Computed values

At the r²SCAN level, a (1 3 0)-oriented surface of Mg3Ag2Ga9 (Immm, no. 71) shows a γ_surf of 0.67 J m⁻².
At the r²SCAN level, a (01-18)-oriented surface of ordered Mg0.5Zn0.5Te0.5Se0.5 (R3m, no. 160) shows a γ_surf of 0.40 J m⁻².
At the r²SCAN level, a (1 1 1)-oriented surface of Lu6Mn23 (Fm-3m, no. 225) shows a γ_surf of 1.69 J m⁻².
According to r2SCAN+rVV10, a (1 1 1)-oriented surface of Ag3Pb2Cl7 (Cm, no. 8) has a γ_surf of 0.42 J m⁻².
At the r²SCAN level, the (0001) surface of PbIr2O6 (P-31m) shows a γ_surf of 0.40 J m⁻².
According to r2SCAN+rVV10, a (0 0 1)-oriented surface of Th2Hg (I4/mcm, no. 140) has a γ_surf of 1.28 J m⁻².
According to r2SCAN+U, a (10-14)-oriented surface of CaVO2 (R-3m, no. 166) has a γ_surf of 1.02 J m⁻².
At the r²SCAN level, the (100) surface of BaLaCuO2(BO3) (P4bm) (remark: may be polar) shows a γ_surf of 1.64 J m⁻².